| Compound | Case | Theory | E(ε) − E(0) [meV/atom] | Axial stress under uniaxial loading (tensile positive) [GPa] |
|---|---|---|---|---|
| Chevrel phase CaMo6S8 | uniaxial strain ε = +0.8% along [0001] | PET-OMat-S (machine-learned potential) | 0.561 | 1.177 |